compound & symmetry & method & remark & energy of mixing from AgGaTe2 and NaGaTe2 in the I-42d structure [meV/atom] \\
\hline
AgGa2NaTe4 & I-4 & HSE06 & doubtful: the cell and its end members may not have kept one structure & 19.93 \\